DFT results

(001) PdNiSi2 surface (P21), 4.6 Å slab by PBEsol => surface energy 0.90 J/m2
In2Ga2P2SbAs (Cm) by WC => energy of mixing from InGaPSb and InGaPAs in the Cm structure 32.00 meV/atom
Bi2TaSbO8 (Immm) by PBE => volume 14.7 Å³/atom
Ta2CrSi6 (C222) by PBEsol => lattice constant a 4.616 Å, lattice constant b 8.161 Å, lattice constant c 6.454 Å, density 7.956 g/cm³, mean distance to the nearest neighbour 2.499 Å, shortest distance between two atoms 2.480 Å